Calculated properties

Calculations on Sc_Hf in CrHfAs2 (No. 164) (1/8 substitution) with PBEsol+DMFT yield a largest lasting moment of a d shell in the paramagnet of 3.264 μB and a largest instantaneous moment of a d shell of 3.517 μB.

Calculations on a (11-20)-oriented surface of Cr2WMoN4 (No. 187) (5.6 Å thick) with PBEsol+DMFT yield a largest lasting moment of a d shell in the paramagnet of 1.488 μB, a largest instantaneous moment of a d shell of 2.428 μB and a mass enhancement of the quasiparticles of 1.995.

With PBEsol+DMFT, we obtain for neutral V_Co in CoPt4 (No. 139) (supercell of 25 atoms) a largest lasting moment of a d shell in the paramagnet of 1.470 μB and a largest instantaneous moment of a d shell of 1.897 μB.

With PBEsol+DMFT, we obtain for Co_Fe in V5MoFe2 (No. 139) (doped with 25% cobalt) a largest lasting moment of a d shell in the paramagnet of 0.461 μB and a largest instantaneous moment of a d shell of 1.877 μB.